Computed values

Task: estimate the rVV10 result for a neutral selenium interstitial in Cu₂CaSb₂O₄Se₂ (space group I4/mmm, tetragonal) (44-atom cell, from the pure elements) (remark: doubtful: it relaxed to a cell whose proportions differ from the given one's by over 8%).
Answer: E_form 1.17 eV

Q: What does PET-OMat-S (machine-learned potential) give for a neutral manganese vacancy defect in C38-type manganese aluminum germanide (24-atom cell, from the pure elements)?
A: The E_form is 1.04 eV.

Q: What does r²SCAN give for a neutral scandium vacancy defect in Hf₂ScYP₄ (space group P2/m, monoclinic) (32-atom cell, from the pure elements)?
A: The E_form is 3.58 eV.

Task: estimate the PBEsol result for a neutral gallium vacancy defect in GaTi₄Ge₇ (space group C2, monoclinic) (48-atom cell, from the pure elements).
Answer: E_form 1.39 eV

Q: What does PBEsol give for neutral antisite platinum on the palladium sublattice in Pd₄Pt₄Mg (space group I4/mmm, tetragonal) (27-atom cell, from the pure elements)?
A: The E_form is -0.05 eV.

Q: What does r²SCAN give for a neutral boron vacancy defect (site 2 of 4) in GaB₂P₃ (space group P3m1, trigonal) (48-atom cell, from the pure elements)?
A: The E_form is 3.51 eV.

Q: What does rVV10 give for a neutral vanadium vacancy defect (8-fold site) in Au₂V₃ (space group I4/mmm, tetragonal) (25-atom cell, Au-rich)?
A: The E_form is 2.31 eV.

Task: estimate the HSE06 result for a neutral Ta vacancy in TaW4MoN6 (space group P3m1) (48-atom cell, from the pure elements) (remark: doubtful: it includes the strain energy of another functional's geometry).
Answer: E_form 0.09 eV

Q: What does PBEsol give for a neutral Cu-on-Ga antisite (site 3 of 3) in ZrCu6Ga6 (space group C2/m) (26-atom cell, from the pure elements)?
A: The E_form is 0.48 eV.

Q: What does r²SCAN give for a neutral iron vacancy defect in CoFeBaP₂ (space group I-4m2, tetragonal) (25-atom cell, from the pure elements)?
A: The E_form is 1.19 eV.

Task: estimate the mBEEF result for a neutral antimony vacancy defect (site 2 of 6) in ordered In₀.₈₇₅Ga₀.₁₂₅Sb (space group Pmm2, orthorhombic) (32-atom cell, from the pure elements) (remark: doubtful: it includes the strain energy of another functional's geometry).
Answer: E_form 2.48 eV

Q: What does HSE06 give for a neutral Al-on-Sc antisite in YSc2Al (space group P4/mmm) (32-atom cell, from the pure elements) (remark: doubtful: it includes the strain energy of another functional's geometry)?
A: The E_form is -0.77 eV.

Q: What does r²SCAN give for a neutral gallium vacancy defect (site 1 of 2) in ordered LaGa₀.₈Al₀.₂ (space group P4/mmm, tetragonal) (40-atom cell, from the pure elements)?
A: The E_form is 1.34 eV.

Task: estimate the HSE06 result for a neutral K vacancy in K2ZnPo2 (space group Ibam) (30-atom cell, from the pure elements) (remark: doubtful: it includes the strain energy of another functional's geometry).
Answer: E_form 2.97 eV

Q: What does vdW-DF-cx give for neutral antisite yttrium on the scandium sublattice (site 1 of 4) in AlSc₄YN₆ (space group Pm, monoclinic) (24-atom cell, from the pure elements) (remark: doubtful: it includes the strain energy of another functional's geometry)?
A: The E_form is 1.12 eV.

Q: What does PBEsol give for a neutral phosphorus interstitial in hexagonal lanthanum phosphate (36-atom cell, from the pure elements)?
A: The E_form is 3.27 eV.

Q: What does MACE-MPA-0 (machine-learned potential) give for a neutral strontium interstitial in rock-salt strontium sulfide (space group Fm-3m, cubic) (32-atom cell, S-rich)?
A: The E_form is 8.12 eV.

Task: estimate the r2SCAN+SOC result for a neutral calcium vacancy defect in CuPdLaCa (space group F-43m, cubic) (32-atom cell, from the pure elements) (remark: doubtful: it includes the strain energy of another functional's geometry).
Answer: E_form 1.86 eV

Task: estimate the r2SCAN+rVV10 result for a neutral Rh-on-Sc antisite in ScRh2NiB (space group P4/mmm) (30-atom cell, from the pure elements) (remark: doubtful: it includes the strain energy of another functional's geometry).
Answer: E_form 5.14 eV

Q: What does PET-OMat-S (machine-learned potential) give for a neutral Mo-on-Nb antisite (site 2 of 2) in Nb3MoN4 (space group P-6m2) (32-atom cell, from the pure elements)?
A: The E_form is 1.67 eV.

Task: estimate the r2SCAN+D3(BJ)-ATM result for a neutral tellurium vacancy defect (next to 4 Sc) in Cu₂Sc₃CsTe₆ (space group C2/m, monoclinic) (36-atom cell, from the pure elements) (remark: doubtful).
Answer: E_form 3.74 eV

Task: estimate the r²SCAN result for a neutral calcium vacancy defect in Ru₃Ca₂O₈ (space group C2/m, monoclinic) (26-atom cell, from the pure elements) (remark: doubtful: it includes the strain energy of another functional's geometry).
Answer: E_form 6.85 eV

Q: What does PBEsol give for a neutral vanadium interstitial in VInBaF₆ (space group P3m1, trigonal) (27-atom cell, from the pure elements)?
A: The E_form is 2.04 eV.

Q: What does SevenNet-0 (machine-learned potential) give for a neutral O interstitial in TiIrP (space group Pnma) (24-atom cell, from the pure elements)?
A: The E_form is -1.29 eV.

Task: estimate the LDA result for a neutral sulfur vacancy defect (site 3 of 5) in NbZr₂Hf₂S₁₀ (space group P-3m1, trigonal) (45-atom cell, from the pure elements) (remark: doubtful: it includes the strain energy of another functional's geometry).
Answer: E_form 4.18 eV

Q: What does HSE06 give for a neutral nitrogen vacancy defect in MoW₂N₃ (space group C2, monoclinic) (36-atom cell, from the pure elements) (remark: doubtful: it includes the strain energy of another functional's geometry)?
A: The E_form is -0.47 eV.

Task: estimate the r²SCAN result for a neutral indium vacancy defect (10-fold site) in In₄Au₃ (space group C2/m, monoclinic) (28-atom cell, Au-rich).
Answer: E_form 0.46 eV

Task: estimate the LDA result for a neutral bismuth vacancy defect in BiSn₄La₃ (space group I4/mcm, tetragonal) (32-atom cell, from the pure elements) (remark: doubtful: it includes the strain energy of another functional's geometry).
Answer: E_form 2.00 eV

Q: What does TPSS give for a neutral copper interstitial in tungsten trioxide (WO₃) (space group P-42₁m, tetragonal) (32-atom cell, W-rich) (remark: doubtful: it includes the strain energy of another functional's geometry)?
A: The E_form is 1.51 eV.

Q: What does r²SCAN give for neutral antisite zinc on the indium sublattice in ZnInYS₃ (space group Cmcm, orthorhombic) (36-atom cell, from the pure elements) (remark: doubtful: the cell's symmetry or starting geometry may have kept it from a lower structure)?
A: The E_form is 1.64 eV.

Q: What does PBEsol give for a neutral Zr vacancy (next to 4 Cu and 3 P) in Zr2CuP (space group Amm2) (28-atom cell, from the pure elements)?
A: The E_form is 3.61 eV.

Q: What does PBEsol give for a neutral Cu vacancy (next to 6 Al and 6 Cu) in Ag2Cu2Al3 (space group R3m) (28-atom cell, from the pure elements)?
A: The E_form is 0.91 eV.